{"formula": "CaRhFeAsP", "sg": "Imm2", "case": "+0.75% shear strain between [010] and [001]", "xc": "hybrid DFT (HSE06)", "computed band gap [eV]": 0.00}